At the r2SCAN+SOC level, the (11-20) surface of BaCaAg2Zn2 (P-3m1) (7.0 Å film) shows a density of states within about 0.2 eV of the Fermi level of 0.620 states/eV per atom.
According to HISS, the (1 1 0) surface plane of Zn₃AgRh₂ (#123) (thickness t = 8.6 Å) has a density of states within about 0.2 eV of the Fermi level of 0.301 states/eV per atom.
At the vdW-DF-cx level, a (101̄0)-cut slab of YLi₃As₂ (about 11 Å thick, orientation given in the ordered crystal's axes, with indium in place of the outermost lithium) shows a density of states within about 0.2 eV of the Fermi level of 0.277 states/eV per atom.
According to r²SCAN, the (0 1 0) surface plane of CoY₂Si₂ (#12) (thickness t = 8.2 Å) has a density of states within about 0.2 eV of the Fermi level of 0.539 states/eV per atom, a spin polarisation near the Fermi level of 15.32 % and a largest spin moment on one atom of 1.416 μB.
At the DFT-LDA level, the (1 1 0) surface plane of PdCoTiZr (#99) (thickness t = 4.2 Å) shows a density of states within about 0.2 eV of the Fermi level of 1.158 states/eV per atom.
According to WC, Al₃NiRu₂ (#123) has a density of states within about 0.2 eV of the Fermi level of 0.587 states/eV per atom.
According to HSE, the (110) surface of CaZnIn4 (Cmcm) (4.3 Å film) has a density of states within about 0.2 eV of the Fermi level of 0.365 states/eV per atom.
According to r²SCAN, the (110) surface of Y4PtIn3 (P4/mmm) (10.0 Å film) (remark: doubtful) has a density of states within about 0.2 eV of the Fermi level of 0.595 states/eV per atom.
According to HSE, the (110) surface of MgNi2H3 (Cmce) (6.0 Å film) has a density of states within about 0.2 eV of the Fermi level of 0.105 states/eV per atom.
According to LDA+U, a (101̄0)-cut slab of SrBa (thickness ≈ 11 Å) has a density of states within about 0.2 eV of the Fermi level of 1.754 states/eV per atom.
At the MVS level, YGe (#141) shows a density of states within about 0.2 eV of the Fermi level of 0.645 states/eV per atom.
At the DFT-LDA level, the (0 0 1) surface plane of silver nickelate (#15) (thickness t = 9.9 Å) shows a density of states within about 0.2 eV of the Fermi level of 0.463 states/eV per atom, a spin polarisation near the Fermi level of 20.46 % and a largest spin moment on one atom of 0.664 μB.